1. Mg2CdHgI8 [Pm, no. 6]: PBE+D3(BJ) density 4.788 g/cm³, mean distance to the nearest neighbour 2.768 Å, lattice constant a 8.662 Å, lattice constant b 4.346 Å, lattice constant c 13.40 Å, β of the conventional cell 108.8 °
2. Rb4B4Se5S7 [P1, no. 1]: r2SCAN density 3.296 g/cm³, mean distance to the nearest neighbour 2.260 Å, lattice constant a 5.907 Å, lattice constant b 7.157 Å, lattice constant c 12.29 Å, mean distance from Se to its nearest neighbour 2.105 Å
3. V2SnGeH2 [Pmm2]: PBEsol density 7.213 g/cm³, mean distance to the nearest neighbour 2.091 Å, mean distance from Sn to its 12 nearest neighbours 2.665 Å, mean distance from Ge to its 12 nearest neighbours 2.625 Å
4. Y3TlZnAs2P2 [Cmm2, no. 35]: PBE density 4.402 g/cm³, mean distance to the nearest neighbour 2.663 Å, lattice constant a 9.134 Å, lattice constant b 9.431 Å, lattice constant c 6.553 Å, mean distance from P to its 4 nearest neighbours 2.658 Å
5. Hf8Zr4AlGa3 [Fmm2, no. 42]: r2SCAN density 10.21 g/cm³, mean distance to the nearest neighbour 3.001 Å, lattice constant a 9.926 Å, lattice constant b 12.59 Å, lattice constant c 10.56 Å, mean distance from Al to its 12 nearest neighbours 3.075 Å
6. Ga2Al2SbAs3 [Cm, no. 8]: PBE density 4.445 g/cm³, mean distance to the nearest neighbour 2.511 Å, lattice constant a 13.74 Å, lattice constant b 4.150 Å, lattice constant c 7.185 Å, β of the conventional cell 100.2 °
7. Ta4Cu3PtAl8 [Immm]: PBE density 8.742 g/cm³, mean distance to the nearest neighbour 2.706 Å, lattice constant a 5.426 Å, lattice constant b 8.537 Å, lattice constant c 10.87 Å, mean distance from Cu to its 12 nearest neighbours 2.815 Å
8. Cs5Sr2Bi3 [I4/mmm, no. 139]: PBE density 4.599 g/cm³, mean distance to the nearest neighbour 3.832 Å, lattice constant a 6.091 Å, lattice constant c 28.55 Å, mean distance from Bi to its 4 nearest neighbours 3.706 Å
9. Al7P3Sb2As2 [P1]: PBE density 3.344 g/cm³, mean distance to the nearest neighbour 2.448 Å, lattice constant a 5.774 Å, lattice constant b 7.055 Å, lattice constant c 9.117 Å, mean distance from As to its 4 nearest neighbours 2.492 Å
10. GeO2 (germania) [I4_1/amd, no. 141]: PBEsol density 2.779 g/cm³, mean distance to the nearest neighbour 1.719 Å, mean distance from Ge to its 4 nearest neighbours 1.719 Å; vs expt.: GeO2 (amorphous, vitreous): density = 3.637 g/cm³ (298 K)
11. Al4As3P [P-43m]: PBEsol density 3.393 g/cm³, mean distance to the nearest neighbour 2.414 Å, lattice constant a 5.625 Å, mean distance from P to its 4 nearest neighbours 2.392 Å, mean distance from As to its 4 nearest neighbours 2.451 Å
12. trigonal lithium niobate: PBEsol density 4.667 g/cm³, mean distance to the nearest neighbour 1.916 Å, lattice constant a 5.135 Å, lattice constant c 13.82 Å, mean distance from Nb to its 6 nearest neighbours 1.999 Å; vs expt.: density = 4.7 g/cm³ (single crystal, Li-deficient), a = 5.15, c = 13.864 Å (single crystal, congruent composition, Li/Nb = 0.944)